DFT results

Crystal	Case	Theory	Remark	Result
cubic BN (F-43m) with Si on 3.12% of the N sites (2.7×10²¹ cm⁻³)	periodic array of neutral dopants, at the undoped r2SCAN lattice, site symmetry 3m, no spin-orbit coupling	DFT-r2SCAN	not checked against measurements; another form is close in energy, and other methods may prefer it; one dopant per cell can't show mixed charge states	number of free carriers per dopant in the host's bands 0.00
β-Ga2O3 (C2/m) with Tl on 1.67% of the Ga sites (6.3×10²⁰ cm⁻³)	periodic array of neutral dopants, site beside 6 O, at the undoped r2SCAN lattice, site symmetry m, no spin-orbit coupling	TASK on r²SCAN geometries	not checked against measurements; another form is close in energy, and other methods may prefer it	number of free carriers per dopant in the host's bands 0.00
P-4m2 Si3Ge with 7.5×10²⁰ V atoms/cm³ occupying 6.25% of the Ge positions	atomically ordered alloy, neutral dopants on a regular lattice, r2SCAN cell of the dopant-free crystal, SOC off	TASK on r²SCAN geometries	not checked against measurements; one dopant per cell can't show mixed charge states	number of free carriers per dopant in the host's bands 0.00
MgZnO2 (Pmc21) with Ge on 3.12% of the Zn sites (6.6×10²⁰ cm⁻³)	ordered alloy, periodic array of neutral dopants, at the undoped r2SCAN lattice, site symmetry m, no spin-orbit coupling	LAK on r²SCAN geometries	not checked against measurements; another form is close in energy, and other methods may prefer it; one dopant per cell can't show mixed charge states	number of free carriers per dopant in the host's bands 0.00
P63mc phase of ZnO incorporating 2.6×10²¹ Pb atoms per cm³ in place of 6.25% of its Zn atoms	periodic array of neutral dopants, at the undoped r2SCAN lattice, no spin-orbit coupling	LAK on r²SCAN geometries	not checked against measurements; one dopant per cell can't show mixed charge states	number of free carriers per dopant in the host's bands 0.00
Hf-doped Zn2SnO4 (P4122), 25% Hf_Sn, 3.1×10²¹ cm⁻³	non-SOC calculation, ordered array of neutral impurities, host at its undoped r2SCAN lattice constants	TASK on r²SCAN geometries	not checked against measurements	number of free carriers per dopant in the host's bands 0.00
2H-stacked MoTe2 (P63/mmc) in which selenium substitutes for 1% of the tellurium atoms (impurity density 2.6×10²⁰ cm⁻³)	bulk layered material, ordered neutral dopants, lattice constants fixed at pristine r2SCAN+rVV10 values, SOC neglected	TASK on r²SCAN+rVV10 geometries	not checked against measurements	number of free carriers per dopant in the host's bands 0.00
anatase TiO2 (I41/amd) with Zr on 6.25% of the Ti sites (1.8×10²¹ cm⁻³)	periodic array of neutral dopants, at the undoped r2SCAN lattice, no spin-orbit coupling	LAK on r²SCAN geometries	not checked against measurements	number of free carriers per dopant in the host's bands 0.00
2H-WS2 (P63/mmc) with Te on 2.08% of the S sites (7.7×10²⁰ cm⁻³)	bulk layered crystal, periodic array of neutral dopants, at the undoped r2SCAN+rVV10 lattice, no spin-orbit coupling	TASK on r²SCAN+rVV10 geometries	not checked against measurements	number of free carriers per dopant in the host's bands 0.00
Y-doped InGaZnO4 (R3m, 11.1% of In sites substituted, 1.4×10²¹ cm⁻³)	Ga/Zn layer-ordered crystal, periodic neutral dopants, pristine r2SCAN cell, no SOC	HSE06 on r²SCAN geometries	not checked against measurements	number of free carriers per dopant in the host's bands 0.00; computed band gap of the undoped host 2.995 eV; computed gap between the doped cell's filled and empty bands (at the sampled k-points) 3.142 eV
Si-doped Zn2SnO4 (P4122), 12.5% Si_Sn, 1.5×10²¹ cm⁻³	non-SOC calculation, ordered array of neutral impurities, host at its undoped r2SCAN lattice constants	TASK on r²SCAN geometries	not checked against measurements	number of free carriers per dopant in the host's bands 0.00
InAlP2 (P-4m2) with O on 3.12% of the P sites (6.8×10²⁰ cm⁻³)	ordered alloy, periodic array of neutral dopants, at the undoped r2SCAN lattice, no spin-orbit coupling	LAK on r²SCAN geometries	not checked against measurements; one dopant per cell can't show mixed charge states	number of free carriers per dopant in the host's bands 0.00
InSb (F-43m) at a substitutional Ga doping level of 4.5×10²⁰ cm⁻³ (In-site dopant fraction x = 3.12%)	ordered neutral dopants, r2SCAN+rVV10 lattice parameters of the pristine host, spin-orbit coupling neglected	TASK on r²SCAN geometries	not checked against measurements	number of free carriers per dopant in the host's bands 0.00
BAs (F-43m) at a substitutional O doping level of 5.7×10²⁰ cm⁻³ (As-site dopant fraction x = 1.56%)	ordered uncharged dopants of point symmetry mm2, r2SCAN-optimized lattice of the undoped material, spin-orbit effects ignored	LAK on r²SCAN geometries	not checked against measurements; another form is close in energy, and other methods may prefer it; one dopant per cell can't show mixed charge states	number of free carriers per dopant in the host's bands 0.00
Se-doped In2O3 (Ia-3, 4.17% of O sites substituted, 1.9×10²¹ cm⁻³)	non-SOC calculation, ordered array of neutral impurities, host at its undoped r2SCAN lattice constants	HSE06 on r²SCAN geometries	not checked against measurements	number of free carriers per dopant in the host's bands 0.00; computed band gap of the undoped host 2.587 eV
HfS2, P-3m1 phase, with 2.08% of Hf replaced by Nb (3.1 × 10^20 cm^-3)	bulk layered crystal, periodic array of neutral dopants, at the undoped r2SCAN+rVV10 lattice, site symmetry 2/m, no spin-orbit coupling	r²SCAN on r²SCAN+rVV10 geometries	not checked against measurements; another form is close in energy, and other methods may prefer it; one dopant per cell can't show mixed charge states	number of free carriers per dopant in the host's bands 0.00